Simulation summary

We ran r²SCAN+rVV10 on AlAuTe in #12 and found that its interband contribution to ε2 at 0.5 eV is 1.2, its interband contribution to ε2 at 0.75 eV is 3.2, its interband contribution to ε2 at 1 eV is 8.5, its interband contribution to ε2 at 1.25 eV is 13, its interband contribution to ε2 at 1.5 eV is 19 and its interband contribution to ε2 at 2 eV is 11. We ran r2SCAN on MnCoGe in P-62m and found that its interband contribution to ε2 at 0.5 eV is 24, its interband contribution to ε2 at 0.75 eV is 22, its interband contribution to ε2 at 1 eV is 23, its interband contribution to ε2 at 1.25 eV is 19, its interband contribution to ε2 at 1.5 eV is 26 and its interband contribution to ε2 at 2 eV is 28. When Nb5Ta4Ti2 in #2 is calculated with r2SCAN, the interband contribution to ε2 at 0.5 eV is 158, the interband contribution to ε2 at 0.75 eV is 62, the interband contribution to ε2 at 1 eV is 30, the interband contribution to ε2 at 1.25 eV is 20, the interband contribution to ε2 at 1.5 eV is 15 and the interband contribution to ε2 at 2 eV is 12. When Sn3PtY in #65 is calculated with r2SCAN, the interband contribution to ε2 at 0.5 eV is 25, the interband contribution to ε2 at 0.75 eV is 29, the interband contribution to ε2 at 1 eV is 26, the interband contribution to ε2 at 1.25 eV is 27, the interband contribution to ε2 at 1.5 eV is 29 and the interband contribution to ε2 at 2 eV is 24.